Calculated properties

gas-phase reaction Si(CH3)2(N(CH3)2)2 + SiF(OH)(OSiH3)2 → Si(CH3)2(N(CH3)2)(OSiF(OSiH3)2) + HN(CH3)2, second reactant: a molecular model of a silanol beside a fluoride; surface modeled: silica / PBE0-D3(BJ)//ωB97X-D3(BJ) (remark: not checked against measurements) / reaction enthalpy at 298 K -78.2 kJ/mol
aqueous Si-O scission with the H₃PO₄/H₃O⁺ pair as the etchant (SiF₃-OSiH₃ cluster for SiO₂), reactants plus 3 explicit H2O, preformed etchant complex conc. 1 M, associative mechanism / PBE0-D3(BJ)/SMD//B3LYP-D4 (remark: this method missed its lab check; the change with temperature is unreliable; rough, as its top isn't a saddle) / log10 of the Eyring rate per bond in s⁻¹ (80 °C, 1 mol/L of preassociated etchant) 4.4 / log10 of the Eyring rate per bond in s⁻¹ (160 °C, 1 mol/L of preassociated etchant) 4.3